Calculated properties

We ran DFT-r2SCAN on Ti$_{11}$MoSn$_6$ (P$\bar{3}$1m, #162) and found that its formation energy is -0.34 eV/atom.
When the (10-1) surface of BaSr3Ge2 (P21/m) is calculated with DFT-r2SCAN, the surface energy per unit area is 0.60 J/m2.
When Al$_2$TeSe$_2$ (Cc, #9) is calculated with DFT-HSE06, the computed smallest direct gap is 1.95 eV and the computed energy gap including spin-orbit interaction is 1.85 eV.
We ran r2SCAN+U on MnSiO$_3$ (P2$_1$/c, #14) and found that its K$_0$ is 83 GPa. As measured, MnSiO3 (P21/c) has a bulk modulus of 102 GPa (clinopyroxene P21/c).
We ran derived from HSE06, and from the study of doping limits (r2SCAN, against HSE06's band edges) on Mg$_3$Al$_6$Si$_2$C$_8$ (P2$_1$/c, #14) and found that its energy difference between the n-type and p-type doping limits is 0.14 eV.
When Pd$_2$ThS$_4$ (I4$_1$/a, #88) is calculated with r2SCAN+rVV10, the average volume per atom is 20.0 Å³ per atom.
We ran DFT-r2SCAN on KAcN2H2 (Cm) and found that its total magnetic moment per atom is 0.00 μ_B/atom.
When the (10-11) surface of IrAsSe (R-3) is calculated with r2SCAN+rVV10 (remark: may be polar), the surface energy per unit area is 1.86 J/m2.
When Ba$_2$Sc$_8$Co$_3$Ir$_5$ (I4/mmm, #139) is calculated with DFT-r2SCAN, the total magnetic moment per atom is 0.00 μ_B/atom.
When Mg24HgZn7O32 (P4/mmm) is calculated with HSEsol, the total magnetic moment per atom is 0.00 μ_B/atom.
When Ni$_6$GeP$_2$ (P$\bar{6}$2c, #190) is calculated with DFT (LDA), the volumetric mass density is 8.36 g/cc, the energy above the convex hull of competing phases is 10 meV atom⁻¹ and the total density of states (TDOS) at E$_F$ is 0.51 per eV per atom.
We ran DFT-r2SCAN on the (100) face of ScAlO$_3$ (Pnma, #62) and found that its χ (semilocal DFT) is 2.20 eV and its depth of the valence band maximum below the vacuum level in semilocal DFT is 7.58 eV.
When the (211) face of Pt$_3$Ga$_3$Ge$_4$ (Im$\bar{3}$m, #229) is calculated with DFT-r2SCAN, the surface energy per unit area is 0.67 J/m2.
We ran DFT-r2SCAN on Li$_2$SrSiO$_4$ (I$\bar{4}$2m, #121) and found that its average volume per atom is 11.1 Å³ per atom.
We ran DFT-r2SCAN on CuMg4Zn12Be2AlTe20 (I-4) and found that its volumetric mass density is 5.10 g/cc, its energy above the convex hull of competing phases is 24 meV atom⁻¹ and its atomization energy per atom is 2.74 eV/atom.
We ran DFT-r2SCAN on Ni9RuCu2 (P-3m1) and found that its modulus of rigidity (G) is 96 GPa and its modulus of elasticity is 250 GPa.